Calculated properties

Task: estimate the DFT-r2SCAN result for monoclinic Er1 K3 S6 Sc2 (No. 12).
Answer: mean Bader effective charge Q_B of K 0.80 e, mean Bader effective charge Q_B of Er 1.97 e, mean Bader effective charge Q_B of Sc 1.90 e and mean Bader effective charge Q_B of S -1.36 e

Task: estimate the DFT-r2SCAN result for Mn2Pt9Au (P4/mmm).
Answer: cell volume per atom 15.2 Å³ per atom

Task: estimate the r²SCAN shifted to the HSE06 gap result for K-phase YSiO2N (C2/c).
Answer: refractive index extrapolated to infinite wavelength 1.85, ε_inf 3.44, refractive index at a wavelength of 589 nm 1.88, long-wavelength refractive-index anisotropy 0.079, optical birefringence at 589 nm 0.085 and reciprocal dispersive power 49

Task: estimate the DFT-r2SCAN result for Sr2RhO4 (I41/acd).
Answer: bulk elastic modulus 131 GPa

Task: estimate the r²SCAN+U result for ZnCo(PO4)(OH) (P-1).
Answer: elastic constant C45 5.6 GPa, elastic constant C46 -7.4 GPa and elastic constant C56 -4.4 GPa

Q: What does DFT-r2SCAN give for tetragonal P2 Ru2 Zr1 (No. 139)?
A: The enthalpy of formation is -0.93 eV per atom.

Experiment gives Cd1 S1 (phase not stated) a band gap of 2.42 eV (direct, bulk). Experiment gives Cd1 S1 (zincblende, F-43m) a band gap of 2.4 eV (300 K, direct).
Q: What does DFT-HSE06 give for hexagonal Cd1 S1 (No. 186)?
A: The theoretical minimum direct band gap is 2.18 eV and the theoretical band gap with SOC is 2.17 eV.

Q: What does r²SCAN+rVV10 give for C8H4N8Tl2 (C2/c)?
A: The band-gap shift per unit pressure is -77.7 meV/GPa, the theoretical bandgap volume deformation potential α_V is 1.34 eV, the theoretical a_V (lowest direct gap) is 1.52 eV and the bulk modulus B is 17.3 GPa.

Q: What does DFT-r2SCAN give for hexagonal B2 Ca1 La1 Ni6 Pt2 (No. 191) (remark: metallic, and in good metals electrons carry most of the heat)?
A: The Pugh's ductility index (B/G) is 2.32, the P-wave velocity V_P is 5.19 km/s, the speed of sound (transverse waves) is 2.72 km/s, the average sound speed v_avg is 3.04 km/s, the θ_D is 380 K and the minimal lattice thermal conductivity (k_min) is 1.0 W m⁻¹ K⁻¹.

Task: estimate the DFT-r2SCAN result for monoclinic As2 P1 Se3 Y6 (No. 12).
Answer: enthalpy of formation -2.00 eV per atom

Q: What does DFT-r2SCAN give for monoclinic Ca2 Ir1 La1 O6 (No. 14)?
A: The absolute value of the spin moment μ_S at the Ir site (SOC included) is 0.77 μB, the absolute value of the spin moment μ_S at the O site (SOC included) is 0.09 μB and the total spin moment M_spin with spin–orbit coupling (SOC) is 1.79 μB per formula unit.

Task: estimate the r²SCAN shifted to the HSE06 gap result for CmFeAsO (P4/nmm).
Answer: theoretical absorption onset relative to the band gap 0.03 eV, optical absorption edge at 10 μm⁻¹ (direct transitions only) 1.69 eV, coefficient of direct absorption for 589 nm light 13 per μm and ideal solar cell efficiency for a 0.5 μm thick absorber with direct absorption only 30.8 %

Q: What does DFT-r2SCAN give for half-Heusler LiAuSb?
A: The reflectance at 450 nm is 14 %, the reflectance at 550 nm is 43 %, the reflectance at 633 nm is 76 % and the reflectance at 650 nm is 78 %.

Q: What does r²SCAN shifted to the HSE06 gap give for monoclinic Lu4 Mn1 S7 (No. 8)?
A: The refractive index extrapolated to infinite wavelength is 2.54, the ε_inf is 6.47, the refractive index at a wavelength of 589 nm is 2.71, the long-wavelength refractive-index anisotropy is 0.090, the optical birefringence at 589 nm is 0.103 and the optical absorption edge at 1 μm⁻¹ (direct transitions only) is 2.65 eV.

Task: estimate the r²SCAN+rVV10 result for trigonal Br2 Gd2 Ge1 (No. 164).
Answer: in-plane (ab) hole effective mass 1.0 mₑ and hole eff. mass (c direction) 23 mₑ

Q: What does DFT-r2SCAN give for orthorhombic Al1 Pd5 Ti4 (No. 47)?
A: The cell volume per atom is 15.2 Å³ per atom.

Task: estimate the r²SCAN shifted to the HSE06 gap result for tetragonal H5 K3 Pt1 (No. 127).
Answer: refractive index perpendicular to the c axis at 589 nm 1.83 and refractive index at 589 nm for light polarized along c 1.84

Q: What does r²SCAN+rVV10 give for Ba4WN4Cl2 (P21/m)?
A: The elastic constant C11 is 93.7 GPa, the elastic constant C12 is 24.4 GPa, the elastic constant C13 is 24.2 GPa, the elastic constant C22 is 99.1 GPa, the elastic constant C23 is 12.2 GPa and the elastic constant C33 is 45.4 GPa.

Q: What does r²SCAN+rVV10 give for triclinic Ag5 Cl12 Np1 (No. 2)?
A: The per-atom electron population of the occupied Ag(4d) states is 9.7, the Ag 4d-band center vs. VBM (occupied states) is -2.77 eV, the per-atom electron population of the occupied Np(6d) states is 2.1, the per-atom electron population of the occupied Np(5f) states is 3.9, the Np 5f-band center vs. VBM (occupied states) is -1.03 eV and the per-atom electron population of the occupied Cl(3p) states is 5.4.

Task: estimate the DFT-r2SCAN result for MgNi3B2 (P6422).
Answer: free-carrier plasma frequency 1.81 eV, √⟨v_F²⟩ 2.64 ×10⁵ m/s, ρ·λ 41.6 ×10⁻¹⁶ Ω m², minimum plasma frequency 1.53 eV, ħω_p (max) 2.27 eV and product of bulk resistivity and mean free path (ρ_0λ) along the optimal axis 27.0 ×10⁻¹⁶ Ω m²

Q: What does r²SCAN+rVV10 give for trigonal Mn1 Te2 (No. 164) (remark: metallic, and in good metals electrons carry most of the heat)?
A: The Pugh's ductility index (B/G) is 2.48, the P-wave velocity V_P is 2.90 km/s, the speed of sound (transverse waves) is 1.49 km/s, the average sound speed v_avg is 1.66 km/s, the θ_D is 167 K and the minimal lattice thermal conductivity (k_min) is 0.37 W m⁻¹ K⁻¹.

Q: What does DFT-r2SCAN give for rhombohedral Co1 La6 Pt2 Rh1 (No. 146)?
A: The N(E_F) with SOC is 0.81 per eV per atom and the E_coh (SOC) is 4.95 eV per atom.

Task: estimate the r²SCAN+rVV10 result for cubic perovskite CsCaBr3 (Pm-3m).
Answer: energy offset between the first and second valence bands 0.00 eV

Task: estimate the r²SCAN shifted to the HSE06 gap result for orthorhombic Pt3 Rb2 S6 U1 (No. 69).
Answer: refractive index extrapolated to infinite wavelength 2.42, ε_inf 5.85, refractive index at a wavelength of 589 nm 2.63, long-wavelength refractive-index anisotropy 0.244, optical birefringence at 589 nm 0.422 and optical absorption edge at 1 μm⁻¹ (direct transitions only) 2.20 eV